Within r²SCAN+U, Rb5Pu3O12 (P-62m) is found to have a degree of transport spin polarisation of 100 %.
Cs3NaPu2Br9 (cesium sodium plutonium bromide) (P-3m1) was studied in r²SCAN+U, where its degree of transport spin polarisation equals 100 %.
Ba3Mg2PuO9 (barium magnesium plutonium oxide) (P-3m1) was studied in r²SCAN, where its degree of transport spin polarisation equals -100 %.
Within r²SCAN+rVV10, Rb2LiPdBr6 (rubidium lithium palladium bromide) (R-3m) is found to have a degree of transport spin polarisation of 100 %.
Within r²SCAN+U, AgCr(PO4)2 (P-1) is found to have a degree of transport spin polarisation of 13 %.
Ca2RhO4 (calcium rhodium oxide) (I41/acd) was studied in r²SCAN, where its degree of transport spin polarisation equals -100 %.
Within r²SCAN+rVV10, TaV3Se8 (P-6m2) is found to have a degree of transport spin polarisation of -5 %.
Within r²SCAN+U, BaYCoMnO5 (Cm) is found to have a degree of transport spin polarisation of 6 %.
K4Ce3AgS8 (potassium cerium silver sulfide) (R-3m) was studied in r²SCAN+rVV10, where its degree of transport spin polarisation equals 100 %.
Within r²SCAN+rVV10, MnH2Te2 (C2/m) is found to have a degree of transport spin polarisation of 61 %.
Within r²SCAN+U, SrNbV2O8 (P-3m1) is found to have a degree of transport spin polarisation of 100 %.
Cs2KCr2Br7 (I4/mmm) was studied in r²SCAN+U+rVV10, where its degree of transport spin polarisation equals 100 %.
NdCoAsO (P4/nmm) was studied in r²SCAN, where its degree of transport spin polarisation equals 42 %.
Within r²SCAN, K3Na2AlF9 (potassium sodium aluminum fluoride) (P-3m1) is found to have a degree of transport spin polarisation of -100 %.
Within r²SCAN+U, MnPaGe2O8 (I-4m2) is found to have a degree of transport spin polarisation of 88 %.
BaU4O10 (barium uranium oxide) (I4/mmm) was studied in r²SCAN+U, where its degree of transport spin polarisation equals 100 %.
K2BaZn3F12 (potassium barium zinc fluoride) (R-3m) was studied in r²SCAN, where its degree of transport spin polarisation equals -100 %.
Tl2U3S8 (thallium uranium sulfide) (C2/m) was studied in r²SCAN+rVV10, where its degree of transport spin polarisation equals 100 %.
Rb4FeTeCl12 (P4/mmm) was studied in r²SCAN+U+rVV10, where its degree of transport spin polarisation equals 76 %.
BaGdCo2O5 (barium gadolinium cobalt oxide) (P4/mmm) was studied in r²SCAN+U, where its degree of transport spin polarisation equals -2 %.
PuIBr (C2/m) was studied in r²SCAN+rVV10, where its degree of transport spin polarisation equals 100 %.
Np3(SH)S5 (Cmc21) was studied in r²SCAN, where its degree of transport spin polarisation equals 100 %.
Within r²SCAN, Fr4Pa3Si4O17 (C2/m) is found to have a degree of transport spin polarisation of 100 %.
Within r²SCAN+rVV10, Rb4NaCe3S8 (rubidium sodium cerium sulfide) (R-3m) is found to have a degree of transport spin polarisation of 100 %.